formula; system; method; remark; result
H-terminated Si(001)-(2×1) except at the reaction site; reaction Cl* + H* → HCl(g) (recombinative desorption) with one atom from each of two neighbouring top atoms that aren't dimerised (SiH-Cl and SiH-H), surface supercell of 2.36 nm²; transition-state theory on r2SCAN+rVV10; "this method missed its lab check on barriers; a lower path may exist"; "log10[k(400 °C)/s⁻¹] -2.4; log10[k(600 °C)/s⁻¹] 1.1; log10[k(800 °C)/s⁻¹] 3.4; log10[k(1000 °C)/s⁻¹] 4.9"
(100)-(2×1) Si0.5Ge0.5 with one Cl on each dimer atom; "etch step (*Si)SiCl3 + *Ge-Cl → *Si-*Ge + SiCl4(g), where the two that stay were already bonded before the step (SiCl4 leaving, with a neighbour's Cl; once the site has reacted with 2 HCl), cell area 1.22 nm²"; transition-state theory on RPBE//r2SCAN+rVV10; "r2SCAN+rVV10 missed its lab check on barriers; includes the strain of a crowded layer; one random arrangement of the alloy"; "lg(k/s⁻¹) for passage over the barrier at 25 °C 2.9; lg(k/s⁻¹) for passage over the barrier at 250 °C 7.4; lg(k/s⁻¹) for passage over the barrier at 600 °C 9.8"